{"compound": "Pd5SnGa intermetallic", "space_group": "P4/mmm", "method": "vdW-DF", "calculated band-gap energy [eV]": 0.00}
{"compound": "MgLaLuO4 (magnesium lanthanum lutetium oxide)", "space_group": "Aem2", "method": "HSE06@PBE", "calculated band-gap energy [eV]": 5.81}
{"compound": "Hf2TiPd4P4 (hafnium titanium palladium phosphide)", "space_group": "Pm", "system": "-2.25% strain along [001], no Poisson relaxation", "method": "hybrid DFT (HSE06)", "calculated band-gap energy [eV]": 0.00}
{"compound": "BaCaMnO4 (barium calcium manganese oxide)", "space_group": "Fmm2", "method": "DFT (r2SCAN)", "remark": "doubtful", "calculated band-gap energy [eV]": 0.86}
{"compound": "δ-AuSn", "system": "(0001) in-plane biaxial strain of -2%", "method": "hybrid DFT (HSE06)", "calculated band-gap energy [eV]": 0.00, "lab value": "unstrained AuSn (B8_1, P63/mmc): band gap 0 eV (a metal, no gap)"}
{"compound": "NaLuTe2", "space_group": "P3m1", "system": "P3m1 order with 38% unlike pairs", "method": "hybrid DFT (HSE06)", "calculated band-gap energy [eV]": 0.00}
{"compound": "MgZr2Mo", "space_group": "P4/mmm", "system": "+2.25% uniaxial strain along [001]", "method": "hybrid DFT (HSE06)", "calculated band-gap energy [eV]": 0.00}
{"compound": "Ti2Ag intermetallic", "space_group": "I4/mmm", "system": "+0.75% strain applied along the [100] axis", "method": "DFT (r2SCAN)", "calculated band-gap energy [eV]": 0.00}
{"compound": "MgCoNi2B (magnesium cobalt nickel boride)", "space_group": "P4/mmm", "method": "DFT (PBEsol)", "calculated band-gap energy [eV]": 0.00}
{"compound": "chalcopyrite copper gallium sulfide", "system": "-3% strain along [110], no Poisson relaxation", "method": "hybrid DFT (HSE06)", "calculated band-gap energy [eV]": 2.33, "lab value": "unstrained CuGaS2 (chalcopyrite, I-42d): band gap 2.4 eV (direct)"}
{"compound": "NiIn5", "space_group": "I4/mcm", "system": "+0.75% biaxial strain in the (001) plane", "method": "DFT (PBEsol)", "calculated band-gap energy [eV]": 0.00}
{"compound": "Se2S", "space_group": "P21", "method": "HSE06+D3", "calculated band-gap energy [eV]": 2.63}